Calculated properties

At the HISS level, a neutral vacant Ga site (VGa) (12-fold site) in Zr-Ir-Ga compound Zr3IrGa5 (P31m) (27-atom cell) shows a density of states within about 0.4 eV of the Fermi level of 0.264 states/eV per atom.
According to PBEsol, a Ta-on-Nb substitution (Ta_Nb) in niobium vanadium indium carbide NbVInC (P-3m1) (1 in 8) has a density of states within about 0.4 eV of the Fermi level of 0.582 states/eV per atom.
At the HSEsol level, Si substituting for Ge (site 1 of 3) in La2Cu4Ge3As (P4mm) (1 in 9) shows a density of states within about 0.4 eV of the Fermi level of 0.145 states/eV per atom.
At the r²SCAN level, the Zr-Ag-Zn compound ZrAgZn2 (P4/mmm) shows a density of states within about 0.4 eV of the Fermi level of 0.518 states/eV per atom.
At the r²SCAN level, a neutral Ni-on-Al antisite in Ti2Ir2NiCuAl2 (P-4m2) (32-atom cell) shows a density of states within about 0.4 eV of the Fermi level of 0.705 states/eV per atom.
According to r²SCAN, the Mg-Au-Al compound Mg8AuAl2 (Immm) has a density of states within about 0.4 eV of the Fermi level of 0.321 states/eV per atom.
At the HSE06 level, an In-on-Zn substitution (InZn) in Ru-Zn compound RuZn6 (Fm-3m) (1 in 24) shows a density of states within about 0.4 eV of the Fermi level of 0.302 states/eV per atom.
At the PBEsol level, an O-on-F substitution (OF) in nickel rhodium fluoride NiRhF6 (R-3) (16.7% O) shows a density of states within about 0.4 eV of the Fermi level of 0.337 states/eV per atom, a spin polarisation near the Fermi level of 23.29 %, a net spin moment of the cell of 2 μB and a largest spin moment on one atom of 1.112 μB.